{"formula": "InBAl2Sb4", "sg": "I-4", "xc": "HSE06", "average volume per atom [A^3/atom]": 27.3}
{"formula": "MoZr2CN", "sg": "C2", "xc": "PBEsol", "electron-phonon resistivity at 300 K [μΩ·cm]": 72.6}
{"formula": "Mo3AsP2", "sg": "R32", "xc": "PET-OMAD-S (machine-learned potential)", "bulk modulus K [GPa]": 207}
{"formula": "chromium disilicide", "sg": "Fddd", "xc": "HSE06", "E_form [eV/atom]": -0.01, "measured": "CrSi2 (C40, P6222): formation enthalpy = -100.4 kJ/mol (298 K)"}